DFT results

compound	method	d_min(C–Cu), adsorbate C to surface Cu [angstrom]	maximum C–H bond distance in the adsorbate [angstrom]	longest carbon-carbon bond length in the adsorbate [angstrom]	C–O bond distance in the adsorbate [angstrom]	O–H bond distance in the adsorbate [angstrom]
CH3C(CH)OH adsorbed on the Cu(111) surface	rev-vdW-DF2	2.04	1.12	1.50	1.34	0.99